Simulation summary

HSE06-D3(BJ)//r2SCAN+rVV10 run on Si(111), with one H on each top Si atom, etch step (*Si)SiF3 + HCl(g) → *SiH + SiClF3(g) (HCl breaking the last Si-Si back bond), 1.15 nm² cell (remark: its k-points omit Γ, so the gap may be too wide) finished: calculated gap of the thin slab with its surface states (before the step) = 1.85 eV, highest occupied level of the slab (before the step, relative to vacuum) = -5.75 eV, lowest unoccupied level of the slab (before the step, relative to vacuum) = -3.90 eV, calculated gap of the thin slab with its surface states (at the transition state) = 1.85 eV, calculated gap of the thin slab with its surface states (after the step, with any gaseous product gone) = 1.85 eV, highest occupied level of the slab (after the step, with any gaseous product gone, relative to vacuum) = -5.30 eV
HSE06-D3(BJ)//r2SCAN+rVV10 run on a-SiO2 surface at a coverage of 4.1 Si-CH3 nm⁻², etch step (*O)2Si(CH3)2 + HF(g) + HF(g) → (*O)2SiF(CH3) + CH4(g) + HF(g) (HF replacing CH3, with a second HF as the proton's relay), Si center, neighbors before reaction O (1.64 Å), O (1.65 Å), C (1.84 Å) and C (1.85 Å), scission of the 1.85 Å bond, 1.45 nm² cell (remark: may include the release of crowding strain; one patch of a glass that a learned potential made; one site of one small amorphous model) finished: calculated gap of the thin slab with its surface states (after the step, with any gaseous product gone) = 7.45 eV, highest occupied level of the slab (after the step, with any gaseous product gone, relative to vacuum) = -8.58 eV, lowest unoccupied level of the slab (after the step, with any gaseous product gone, relative to vacuum) = -1.13 eV